{"formula": "methylated amorphous SiO2 with 2.8 × 10¹⁴ Si-CH3/cm² and 1.4 × 10¹⁴ OH/cm² (SiOCH model)", "case": "(benzene)(1,3-cyclohexadiene)ruthenium adsorbed on a full inhibitor layer of bis(dimethylamino)dimethylsilane (bound by SiMe2(NMe2)2 + H* → SiC4H12N* + C2H7N; 0.7 per nm²), slab cell with a surface area of 1.45 nm²", "xc": "transition-state theory on optB88-vdW//r2SCAN+rVV10", "remark": "not checked against measurements; one patch of a glass that a learned potential made; the slab may have a lower form; with estimated vibrations", "Arrhenius parameter E_a of molecular desorption at 250 °C [eV]": 0.78, "150 °C rate constant for desorption as the intact molecule, as log10(k/s⁻¹)": 8.6, "250 °C rate constant for desorption as the intact molecule, as log10(k/s⁻¹)": 10.4, "350 °C rate constant for desorption as the intact molecule, as log10(k/s⁻¹)": 11.6}